r²SCAN ΔSCF gives Ge substituting for Al complexed with Mg substituting for Al in α-aluminum(III) oxide [R-3c, No. 167] (charge 0, atom: Ge with 6 O at 1.88 to 1.92 Å, part of the defect) (remark: such values missed their lab check) a core-level Ge 2p binding-energy shift (relative to Ge on Al's site at charge +1) of -0.56 eV, an initial-state part of the Ge 2p shift (relative to Ge on Al's site at charge +1) of -0.57 eV and a final-state (screening) part of the Ge 2p shift (relative to Ge on Al's site at charge +1) of 0.01 eV. PBEsol ΔSCF on r²SCAN geometries gives Ge on La's site next to Y on La's site in hexagonal La2O3 [P-3m1] (charge +1, atom: Ge with 4 O at 1.76 to 1.81 Å, part of the defect) (remark: such values missed their lab check) a core-level Ge 2p binding-energy shift (relative to Ge on La's site at charge +1) of -0.06 eV. HSE06 ΔSCF gives a Ge atom (bonded to 4 Si at 2.38 to 2.40 Å; 3.9 Å from the defect's centre; 0.7 Å into the Si0.5Ge0.5 from the interface) at a Si vacancy (charge 0; 2.0 Å into the Si from the interface) in a stack of pseudomorphic Si0.5Ge0.5 layer on the Si(001) substrate (remark: atoms' shifts narrowly missed their lab check; one small model of the interface) a core-level Ge 2p binding-energy shift (relative to the same atom without the defect) of -0.10 eV. HSE06 ΔSCF on r²SCAN geometries predicts that Os substituting for Ge in tetragonal germanium(IV) oxide (charge +2, atom: Ge with 6 O at 1.83 to 1.98 Å, 3.5 Å from the defect) (remark: such values missed their lab check) has a core-level Ge 2p binding-energy shift (relative to the perfect crystal) of 0.69 eV. r²SCAN ΔSCF on HSE06 geometries gives a Ge atom (bonded to 1 Si at 2.40 Å and 2 Ge at 2.52 to 2.54 Å; 0.0 Å from the defect's centre; 0.3 Å into the Si0.25Ge0.75 from the interface) at a Ge dangling bond (backed by two Ge and one Si) (charge -1; 0.3 Å into the Si0.25Ge0.75 from the interface) in a stack of SiO2 film on a relaxed Si0.25Ge0.75(001) substrate (remark: atoms' shifts narrowly missed their lab check; one small model of the interface; the alloy is an ordered stand-in) a core-level Ge 2p binding-energy shift (relative to the same atom without the defect) of -1.39 eV.